Ag2BaInSn (No. 44) by HSEsol → calculated E_gap 0.0 eV
CaGePdRuSi (No. 20) by HSE06 → density of states within about 0.4 eV of the Fermi energy 0.270 states/eV per atom, isotropic shear modulus μ (Hill approximation) 73.47 GPa, modulus of elasticity (Hill average) 182.7 GPa, ω_max(Γ) of the simulation cell 370.5 cm-1, mixing enthalpy with respect to I-4m2 CaPdRuGe2 and I-4m2 CaPdRuSi2 -4.319 meV atom⁻¹, Poisson's ratio (Hill) 0.243
GeNi3Zn3 (No. 166) by HSE06 → bulk modulus B 135 GPa
BaGaOP (No. 156) by B1WC → calculated E_gap 2.5 eV
SnSi3 (Cm) by r2SCAN → lattice parameter along the a axis 13.38 Å, b-axis lattice constant 4.037 Å, unit-cell parameter c 7.028 Å, crystal density 3.603 g/cc, nearest-neighbor distance averaged over all atoms 2.415 Å, angle β between the conventional lattice vectors a and c 99.80 degrees
In2Ni (No. 225) by MACE-MPA-0 (machine-learned potential) → ω_max(Γ) of the simulation cell 172.9 cm-1
V4WRu (Cmmm) by PBEsol → density of states within about 0.2 eV of the Fermi energy 0.500 states/eV per atom, isotropic shear modulus μ (Hill approximation) 114.8 GPa, modulus of elasticity (Hill average) 298.4 GPa, Poisson's ratio (Hill) 0.300, polycrystalline longitudinal elastic wave velocity v_l 6.291 km s⁻¹, polycrystalline shear wave velocity 3.365 km s⁻¹
O6P2Sr (No. 12) by r2SCAN → average high-frequency dielectric constant 3.148, direction-averaged n(0) 1.774 [experimental value: O6P2Sr (amorphous): refractive index 1.5614 (at 546 nm)]
GeTeZr (No. 129) by PBEsol → wavenumber of the lowest-lying optical phonon at the Brillouin zone centre (negative if imaginary) 94.55 cm-1
ordered Zn0.5Cd0.5P2 (No. 7) by r2SCAN → atomic volume 21 Å^3/atom
Al4MgSr (No. 191), uniaxial ε_[11-20] = +2%, ε_⊥ = 0 by vdW-DF-cx → density of states within about 0.2 eV of the Fermi energy 0.508 states/eV per atom
ordered MgSn0.5Ge0.5P2 (No. 82) by LDA (remark: doubtful: it includes the strain energy of another functional's geometry) → E_f -0.3 eV per atom